Q: What does r2SCAN+rVV10 give for Bi2Eu2KRb (P4mm)?
A: The nearest neighbours (Eu–Bi) is 3.31 Å, the nearest neighbours (K–Bi) is 3.60 Å and the nearest neighbours (Rb–Bi) is 3.64 Å.

Q: What does r2SCAN give for Rh2S6Tl2U (C2/m)?
A: The nearest neighbours (Rh–S) is 2.41 Å, the nearest neighbours (U–S) is 2.67 Å and the nearest neighbours (Tl–S) is 3.17 Å.

Q: What does r2SCAN+U give for Fe2K2O12S3 (P2_12_12_1)?
A: The nearest neighbours (S–O) is 1.47 Å, the nearest neighbours (Fe–O) is 2.03 Å and the nearest neighbours (K–O) is 2.70 Å.

Task: estimate the r2SCAN result for La4O4Se5Ti2 (Cmc2_1).
Answer: nearest neighbours (Ti–O) 1.88 Å, nearest neighbours (La–O) 2.29 Å, nearest neighbours (Ti–Se) 2.57 Å and nearest neighbours (La–Se) 3.06 Å

Q: What does r2SCAN give for CaRh (Cmcm)?
A: The nearest neighbours (Rh–Rh) is 2.61 Å and the nearest neighbours (Ca–Rh) is 2.90 Å.

Task: estimate the r2SCAN result for CeGa2 (P6/mmm).
Answer: nearest neighbours (Ga–Ga) 2.46 Å and nearest neighbours (Ce–Ga) 3.28 Å

Task: estimate the r2SCAN+U result for Cr2Ge2O7 (C2/m).
Answer: nearest neighbours (Ge–O) 1.69 Å and nearest neighbours (Cr–O) 2.00 Å

Q: What does r2SCAN give for Au4GeMg (C2/c)?
A: The nearest neighbours (Au–Ge) is 2.63 Å and the nearest neighbours (Mg–Au) is 2.85 Å.

Q: What does r2SCAN give for MgNi3 (R-3m)?
A: The nearest neighbours (Ni–Ni) is 2.35 Å and the nearest neighbours (Mg–Ni) is 2.73 Å.

Task: estimate the r2SCAN result for Co3Mn4Rh (I4/mmm).
Answer: nearest neighbours (Mn–Co) 2.48 Å and nearest neighbours (Mn–Rh) 2.53 Å

Task: estimate the r2SCAN+U result for CaNpO8Se2 (P-1).
Answer: nearest neighbours (Se–O) 1.67 Å, nearest neighbours (Np–O) 1.76 Å and nearest neighbours (Ca–O) 2.32 Å

Task: estimate the r2SCAN result for CaGaNY2 (P4/mmm).
Answer: nearest neighbours (Ca–N) 2.37 Å, nearest neighbours (Y–N) 2.38 Å and nearest neighbours (Y–Ga) 3.36 Å

Q: What does r2SCAN+U give for O6PbPuSc (P-31c)?
A: The nearest neighbours (Pu–O) is 2.00 Å, the nearest neighbours (Sc–O) is 2.11 Å and the nearest neighbours (Pb–O) is 2.54 Å.

Task: estimate the r2SCAN result for O7P2PdSr (Imma).
Answer: nearest neighbours (P–O) 1.48 Å, nearest neighbours (Pd–O) 2.03 Å and nearest neighbours (Sr–O) 2.47 Å

Q: What does r2SCAN give for Ca4Ga3 (R-3m)?
A: The nearest neighbours (Ca–Ga) is 3.13 Å.

Q: What does r2SCAN give for IrSi3Y2 (Fmmm)?
A: The nearest neighbours (Ir–Si) is 2.33 Å, the nearest neighbours (Y–Ir) is 3.08 Å and the nearest neighbours (Y–Si) is 3.10 Å.